formula & method & d$_{min}$(adatom–Re) at the saddle point of the lowest-energy hopping path [Å] & adatom z coordinate at the saddle point of the easiest hop, with the clean surface's topmost atom at z = 0 [Å] & Bader charge in the transition state (TS) of the easiest hop [e] & abs(μ$_{spin}$) on the adatom (Hirshfeld, easiest-hop saddle) [μ_B] \\
\hline
Ag/Re(0001) (single adatom) & r2SCAN+rVV10 & 2.71 & 2.32 & 0.01 & 0.00 \\